DFT results

## ZrSSe in P2/m, sheet, 1 layer
HSE06+D3 results
cleavage energy: 0.24 J/m²